r2SCAN predicts that Ba2Pt6GeB [R-3m] has a ΔH_f of -0.7 eV per atom.